DFT results

[LC-ωPBE-D3(BJ)/SMD//B3LYP-D4] aqueous SiH2(GeH3)-GeH3 + HF2⁻ reaction (Si–Ge cleavage, SiGe cluster model), with 6 extra explicit water molecules and 1 M etchant, via an associative route (remark: this method missed its lab check; the change with temperature is unreliable; rough, as its top isn't a saddle; ωB97M-V's barriers for Ge and SiGe are far above those from measured etch rates): log₁₀(k_TST/s⁻¹) per bond (80 °C, [etchant] = 1 M) = -4.0
[ωB97M-V/C-PCM//B3LYP-D4] Al–P bond cleavage in Al(OH)2(H2O)-PH2 (a cluster model of AlP) by HBr in aqueous solution, 1 M pre-complexed etchant, +3 explicit H2O, new metal-ligand bond forms first (remark: this method missed its lab check; the change with temperature is unreliable; the metal has fewer neighbors than in many solids, so may react far more easily than its film; the metal may hold too few waters; ωB97M-V's barriers on metals are below measured ones): log10(k_Eyring/s⁻¹) per bond at 80 °C with 1 mol/L pre-associated etchant = 7.2